Calculated properties

Calculations on InAl3Se4 in R3m, no. 160 with r2SCAN+rVV10 with independent particles and HSE06's gap, where absorption reaches 1 per μm (remark: 0.92 eV above the gap) yield a photon energy at which absorption reaches 1 per μm of 2.79 eV.